Compound & Symmetry & System & Theory & Result \\
\hline
tetragonal NbRh & P4/mmm, No. 123 & lead incorporated on the niobium sublattice (Pb_Nb), 1 in 16 & r2SCAN+rVV10 & density of states within about 0.4 eV of the Fermi energy 0.769 states/eV per atom \\
tetragonal Fe3Pt2Ni3 & P4mm, No. 99 & ruthenium incorporated on the iron sublattice (Ru_Fe) (next to 6 Fe, 2 Ni and 4 Pt), 1 in 12 & PBEsol & density of states within about 0.4 eV of the Fermi energy 1.081 states/eV per atom; DOS spin polarization near EF -29.77 %; total spin magnetic moment of the cell 40.44 μ_B; highest spin moment of any atom 2.883 μ_B \\
orthorhombic Zr4BN2 & Cmcm, No. 63 & - & r2SCAN & density of states within about 0.4 eV of the Fermi energy 0.394 states/eV per atom \\
monoclinic MgCu2SiSTe3 & Cm, No. 8 & iodine incorporated on the tellurium sublattice (I_Te) (site 1 of 2), 1 in 12 & r2SCAN+D4 & calculated maximum gap around the Fermi energy 0.537 eV; calculated energy gap between occupied and unoccupied states 0.537 eV \\